Calculated properties

r2SCAN+rVV10 predicts that AlAgTeS(1 1 -1) surface (Cc) (Ag-terminated, with S beneath, from the bulk band edges) has an ionization energy of 5.65 eV.
DFT-r2SCAN predicts that mullite-type Al5O9B(1 1 0) surface (terminated by O (out of AlO2), with AlO (out of AlO2) and Al beneath, from the bulk band edges) has an ionization energy of 8.36 eV.
DFT-HSE06 gives Tb3WO9B(10-10) surface (P63) (O-terminated, with O and O beneath, from the bulk band edges) (remark: 4f levels left out) an ionization energy of 8.77 eV.
DFT-r2SCAN gives Cu2YO4(1 1 0) surface (I41/a) (O-terminated, with 2 Cu beneath, from the bulk band edges) an ionization energy of 5.72 eV.
DFT-r2SCAN predicts that TiAl2Ca3O8(1 0 0) surface (P21) (terminated by a half layer of O, with 2 O beneath, from the bulk band edges) has an ionization energy of 6.45 eV.
DFT-HSE06 predicts that the (100) surface of Ca4Mg[B4O6(OH)6](CO3)2 (C2/m) (ending in H over 2 O, from the bulk band edges) has an ionization energy of 6.96 eV.
DFT-HSE06 predicts that AgAsS(0 1 0) surface (Pnma) (terminated by a half layer of AgAsS, with AgAsS beneath, from the bulk band edges) has an ionization energy of 4.85 eV.
DFT-HSE06 gives the (001) surface of K2NiF4-type Rb2MgF4 (I4/mmm) (ending in RbF over MgF2, from the bulk band edges) an ionization energy of 7.50 eV.
DFT-HSE06 predicts that Ca3Si2As4(0 1 0) surface (P21/c) (Ca2As-terminated, with As beneath, from the bulk band edges) has an ionization energy of 4.61 eV.
DFT-HSE06 predicts that the (01-12) surface of Ba2ZnTeO6 (R-3m) (ending in Ba over O, from the bulk band edges) has an ionization energy of 5.50 eV.
DFT-HSE06 gives Nb2Bi4O11(0 0 1) surface (P-1) (terminated by a half layer of O, with O beneath, from the bulk band edges) an ionization energy of 7.23 eV.
DFT-r2SCAN predicts that InAuZr(3 1 1) surface (F-43m) (Au-terminated, with Zr beneath, from the bulk band edges) has an ionization energy of 4.04 eV.
DFT-r2SCAN gives PdK2S2(0 0 1) surface (Immm) (K-terminated, with PdS2 beneath, from the bulk band edges) an ionization energy of 2.44 eV.
DFT-HSE06 predicts that Ga2Sr3As4(1 0 -1) surface (C2/c) (Ga-terminated, with As beneath, from the bulk band edges) has an ionization energy of 3.76 eV.
r2SCAN+rVV10 predicts that Cd3HgTe4(0 0 1) surface (P-4m2) (terminated by a half layer of Hg, with Te beneath, from the bulk band edges) has an ionization energy of 5.22 eV.
DFT-r2SCAN predicts that Sn2Ti3O10(0 1 0) surface (Cmm2) (terminated by 5 O, with Ti6Sn4O10 beneath, from the bulk band edges) has an ionization energy of 7.41 eV.
DFT-HSE06 predicts that MoYB4(2 1 1) surface (Pbam) (MoYB4-terminated, with MoYB4 beneath, from the bulk band edges) has an ionization energy of 4.36 eV.
DFT-r2SCAN predicts that PtCuSr3O6(1 1 -1) surface (C2/c) (Sr-terminated, with Sr and 2 O beneath, from the bulk band edges) has an ionization energy of 3.06 eV.
DFT-r2SCAN predicts that KPrS2O8(0 0 1) surface (P-1) (O-terminated, with SO and O beneath, from the bulk band edges) (remark: 4f levels left out) has an ionization energy of 8.57 eV.
DFT-r2SCAN predicts that the (001) surface of KReO4 (I41/a) (ending in 2 O over KRe, from the bulk band edges) has an ionization energy of 8.04 eV.
DFT-HSE06 gives CaZn3C4O12(11-23) surface (R32) (terminated by a half layer of O, with C (out of ZnC2), Ca, a half layer of O, O, O, a half layer of Zn, C, 2 O, 2 O (out of 3 O) and ZnC2 beneath, from the bulk band edges) an ionization energy of 7.36 eV.
DFT-HSE06 predicts that half-Heusler NiTbSb(1 0 0) surface (F-43m) (Ni-terminated, with TbSb beneath, from the bulk band edges) (remark: 4f levels left out) has an ionization energy of 3.88 eV.
DFT-HSE06 gives HgCuSCl(0 1 1) surface (Pmma) (Cl-terminated, with HgS2 beneath, from the bulk band edges) an ionization energy of 6.06 eV.
DFT-HSE06 gives MnOHCl(1 0 0) surface (Pnma) (terminated by Cl (out of OHCl), with Mn, OH (out of OHCl), OHCl, Mn, Mn, OHCl and OHCl beneath, from the bulk band edges) an ionization energy of 7.95 eV.